crystal  space group  case  expt.  functional  remark  result
ordered Ge1.5Si1.5N4  No. 143  germanium-site gallium (Ga(Ge)) (site 1 of 2), 1 in 6  -  DFT-PBEsol  doubtful  total magnetic moment per cell 0.499 Bohr magnetons; maximum site-projected spin moment 0.159 Bohr magnetons
Al3FeLa3Si2  No. 157  -  -  PBEsol+DMFT  -  maximum long-time d-shell magnetic moment in the paramagnetic phase 0.878 Bohr magnetons; largest instantaneous d-electron local moment 1.977 Bohr magnetons
AlIn2N3(10-10) slab  No. 164  5.4 Å film  -  r²SCAN+D3(BJ)  -  surface energy per unit area 2.51 J/m^2
epsilon-Ti2N  P42/mnm  (101) surface, 5.1 Å film  -  DFT-r2SCAN  -  mean nearest-neighbor separation 2.011 Å; film thickness measured between the outermost atomic centers 3.402 Å; closest atom–atom distance 1.989 Å
Ni5Pd2Pt2(100) slab  No. 12  15.6 Å film  -  N12  -  magnetic moment 0.50 μB per atom
zirconium monosulfide(100) slab  No. 129  12.5 Å film  -  DFT-PBEsol  -  N(E) within ~0.2 eV of EF 0.539 states/eV per atom
ordered Sc0.375Ga0.125Al0.5N  No. 8  neutral copper in an interstitial position (Cu(i)), 32-atom cell  -  DFT-r2SCAN  -  largest displacement of a host atom 0.585 Å
Nb4Ta2As3P3  No. 5  -  -  DFT-r2SCAN  -  a-axis lattice constant 4.795 Å; lattice constant b 11.62 Å; unit cell dimension c 7.553 Å
CdSbO2Cl  No. 11  -  -  MACE-MPA-0 (machine-learned potential)  -  atomic volume 18.6 Å^3/atom
BiSbSe3  No. 31  isolated sheet, 3 layers  -  HSE06+D3(BJ)  doubtful  ionization energy 5.28 eV
TeSO4  No. 46  -  -  MACE-MPA-0 (machine-learned potential)  -  E_form -1.23 eV atom⁻¹
Al3PdSc3Si2  No. 157  silicon-site tin (Sn(Si)), 1 in 6  -  DFT-HSE06  -  substitution energy E_sub 0.85 eV
MgTi2O5  C2/c  Bi substituting for Ti, 1 in 12  undoped MgTi2O5 (Cmcm): band gap = 3.6 eV (298 K)  DFT-HSE06  -  calculated widest DOS gap near the Fermi level EF 1.618 eV; calculated energy of the lowest unoccupied state relative to the highest occupied state 1.131 eV; total magnetic moment per cell 1 Bohr magnetons; maximum site-projected spin moment 0.163 Bohr magnetons
IrBaCsH6(110) slab  No. 216  5.8 Å film  -  vdW-DF  -  calculated minimum direct energy gap 2.974 eV
alpha-tin(II) oxide  -  isolated sheet, 3 layers  SnO (P4/nmm): ionisation energy = 4.65 eV (film, p-type, measured in air, photoelectron spectroscopy in air)  r²SCAN+D3(BJ)  -  ionization energy 4.39 eV
Ag2Pt3(10-11) slab  No. 166  4.8 Å film  -  r²SCAN+SOC  doubtful: it includes the strain energy of another functional's geometry  surface energy per unit area 1.65 J/m^2
CaK3HP2O8  No. 12  neutral missing calcium atom (V(Ca)), 60-atom cell, from the pure elements  -  DFT-PBEsol  -  formation energy E_f 10.02 eV
L12 Cu3Pd  No. 221  copper-site bismuth (Bi(Cu)), 1 in 24  -  DFT-r2SCAN  -  N(E) within ~0.4 eV of EF 0.276 states/eV per atom
CuNi(10-11) slab  No. 166  8.5 Å film  -  DFT-HSE06  doubtful: it includes the strain energy of another functional's geometry  surface energy per unit area 1.28 J/m^2
AlCu2AuS4  No. 121  aluminum-site cadmium (Cd(Al)), 1 in 4  -  SOGGA  doubtful: it includes the strain energy of another functional's geometry  substitution energy E_sub 1.92 eV
ZnAg2Ca3(100) slab  No. 65  12.8 Å film  -  DFT-PBEsol  -  mean nearest-neighbor separation 3.060 Å; film thickness measured between the outermost atomic centers 10.39 Å; closest atom–atom distance 2.981 Å
Bi2PbS4  No. 166  neutral native bismuth interstitial (Bi(i)), 28-atom cell  -  DFT-HSE06  -  calculated widest DOS gap near the Fermi level EF 0.235 eV; calculated energy of the lowest unoccupied state relative to the highest occupied state 0.000 eV
In4N2PAs  No. 25  -  -  DFT-r2SCAN  -  a-axis lattice constant 3.889 Å; lattice constant b 7.792 Å; unit cell dimension c 5.479 Å
ordered VMoGe1.5Si2.5  No. 38  vanadium-site zirconium (Zr(V)) (next to 3 Ge and 7 Si), 1 in 6  -  DFT (LDA)  -  N(E) within ~0.4 eV of EF 0.355 states/eV per atom